DFT results

the Cl_O defect in melt-quenched amorphous InGaZnO₄ (quench rate: 3 K/ps) (O site with bonds of 1.85 Å to Ga, 1.96 Å to Zn, and 2.16 and 2.38 Å to In before substitution) was studied in HISS (remark: a learned potential made the glass; not checked against measurements; one site in one model), where its Fermi level, counted upwards from the conduction band minimum, at which the ion takes two electrons and parts into a neutral O vacancy and a distant ion (charge +1) equals 0.10 eV.